r2SCAN+D3(BJ) run on rhombohedral Hf₂SnN (No. 160) finished: volume = 16 Å³/atom